Calculated properties

We ran r2SCAN on orthorhombic Eu2HClF2 [Pmn2_1] and found that its energy of formation is -2.88 eV/atom.

When LaEu2NbO6 [P21/c] is calculated with r2SCAN, the energy of formation is -3.28 eV/atom.

We ran r2SCAN on monoclinic LuBi(BO3)2 [P2_1] and found that its energy of formation is -2.64 eV/atom.

When Nb2WAu2 [P4/nmm] is calculated with r2SCAN, the energy of formation is -0.06 eV/atom.

We ran r²SCAN+rVV10 on trigonal CsBiMo2O8 [P-3] and found that its energy of formation is -2.04 eV/atom.

We ran r2SCAN on orthorhombic Gd3Al11 [Immm] and found that its energy of formation is -0.36 eV/atom.

We ran PBE on K4SnTe4 [P-421c] and found that its energy of formation is -0.84 eV/atom.

We ran r²SCAN+rVV10 on monoclinic HfZr2Se4S2 [C2/m] and found that its energy of formation is -1.64 eV/atom.